Calculated properties

We ran vdW-DF3-opt1 on monoclinic BiLaRb2Te2S2 (No. 10) and found that its harmonic mean of the directional hole effective masses is 0.951 m_e.

We ran r²SCAN on monoclinic ThAg2Rb2S4 (No. 12) (remark: doubtful) and found that its harmonic mean of the directional hole effective masses is 0.952 m_e.

When tetragonal Sc2Mg2N2SO (No. 139) is calculated with LDA, the harmonic mean of the directional hole effective masses is 0.321 m_e.

When rhombohedral In2GaRbCl6 (No. 146) is calculated with GGA-PBEsol, the harmonic mean of the directional hole effective masses is 3.953 m_e, the second-order elastic constant C11 is 25.47 GPa, the second-order elastic constant C12 is 25.22 GPa, the second-order elastic constant C13 is 13.35 GPa and the second-order elastic constant C33 is 6.24 GPa.

When monoclinic TaTl2CsO4 (No. 8) is calculated with GGA-PBEsol, the harmonic mean of the directional hole effective masses is 1.428 m_e.

When CsKBr2 (R-3m) is calculated with BLYP+D3, the harmonic mean of the directional hole effective masses is 1.587 m_e, the polycrystalline shear modulus in the Voigt-Reuss-Hill approximation is 7.16 GPa, the modulus of elasticity (Hill average) is 18.36 GPa, the second-order elastic constant C11 is 21.67 GPa and the second-order elastic constant C12 is 8.06 GPa.

When rhombohedral ordered Sr2Ge0.5Sn0.5 (No. 166) is calculated with mTASK, the harmonic mean of the directional hole effective masses is 0.852 m_e.

We ran GGA-PBEsol on Ba3STe2 (I4/mmm) and found that its harmonic mean of the directional hole effective masses is 0.369 m_e, its polycrystalline shear modulus in the Voigt-Reuss-Hill approximation is 19.71 GPa, its modulus of elasticity (Hill average) is 49.76 GPa, its second-order elastic constant C11 is 58.85 GPa and its second-order elastic constant C12 is 33.30 GPa.

When monoclinic GaSbTa2O8 (No. 3) is calculated with r²SCAN, the harmonic mean of the directional hole effective masses is 1.075 m_e and the largest normal-mode wavenumber at the simulation cell's Brillouin-zone center is 846.4 1/cm.

When tetragonal CdAg2SiS4 (No. 121) is calculated with GGA-PBEsol (remark: doubtful: two programs disagree under PBEsol), the harmonic mean of the directional hole effective masses is 0.877 m_e.

We ran r²SCAN+D3(BJ)-ATM on rhombohedral Y3LaCa3O9 (No. 146) (remark: doubtful) and found that its harmonic mean of the directional hole effective masses is 2.301 m_e.

We ran r²SCAN on rhombohedral GaCdSbTe (No. 160) (remark: doubtful: the gap is so narrow that the bands may be inverted) and found that its harmonic mean of the directional hole effective masses is 0.058 m_e.

When BaSr2As2 (P-3m1) is calculated with LDA (remark: doubtful), the harmonic mean of the directional hole effective masses is 0.542 m_e.

We ran HLE16 on tetragonal Na2Cs2OI2 (No. 139) (remark: doubtful) and found that its harmonic mean of the directional hole effective masses is 5.676 m_e.

When tetragonal SnAl2ZnAs4 (No. 121) is calculated with r²SCAN, the harmonic mean of the directional hole effective masses is 0.179 m_e.

We ran GGA-PBEsol on rhombohedral LuOH (No. 166) and found that its harmonic mean of the directional hole effective masses is 0.741 m_e, its polycrystalline shear modulus in the Voigt-Reuss-Hill approximation is 63.12 GPa, its modulus of elasticity (Hill average) is 162.3 GPa, its second-order elastic constant C11 is 228.3 GPa and its second-order elastic constant C12 is 103.5 GPa.